Computed values

V₁₅Ru (Pm3̄m, #221), chromium-for-vanadium substitution (site 4 of 4), 1 of 30 replaced by DFT (PBEsol) => density of states N(E) averaged over approximately E_F ± 0.4 eV 1.390 states/eV per atom
ordered Li₂Mg₀.₅Cd₀.₅CoN₂ (Pm, #6) by PBEsol+SOC (remark: not the ground state) => density of states N(E) averaged over approximately E_F ± 0.4 eV 0.439 states/eV per atom, largest local magnetic moment (spin contribution) 2.103 μ_B, maximum absolute site-resolved orbital moment m_orb 0.140 μ_B
Ti₆VSb₂ (P6̄2m, #189), neutral antimony vacancy, periodic cell with 27 atoms by HSE06 hybrid DFT => density of states N(E) averaged over approximately E_F ± 0.4 eV 0.733 states/eV per atom
B11 TiAu (P4/nmm, #129), scandium-for-gold substitution, 1 of 16 replaced by HSE06 hybrid DFT => density of states N(E) averaged over approximately E_F ± 0.4 eV 0.429 states/eV per atom
Hf4SiGe3 (Pm-3m) by DFT (PBEsol) => density of states N(E) averaged over approximately E_F ± 0.4 eV 0.282 states/eV per atom, G_Hill 45.84 GPa, polycrystalline Young's modulus (Hill) 122.7 GPa, maximum phonon frequency at Γ (simulation cell) 331.1 1/cm, enthalpy of mixing ΔH_mix from the Fm3̄m end members HfSi and HfGe 1.524 meV atom⁻¹, Poisson's ratio (Hill) 0.339
WPd12 (Im-3), neutral Pd vacancy, 26-atom cell by r2SCAN meta-GGA => density of states N(E) averaged over approximately E_F ± 0.4 eV 1.044 states/eV per atom
ordered Hf₀.₂₅Zr₀.₇₅Zn₂ (P3m1, #156), neutral zirconium vacancy (next to 1 Hf, 12 Zn and 3 Zr), periodic cell with 36 atoms by r²SCAN+SOC => density of states N(E) averaged over approximately E_F ± 0.4 eV 0.805 states/eV per atom
TiNb₃C₂P₂ (P3m1, #156), bismuth-for-phosphorus substitution (next to 3 Nb and 3 Ti), 1 of 8 replaced by HSEsol => density of states N(E) averaged over approximately E_F ± 0.4 eV 0.230 states/eV per atom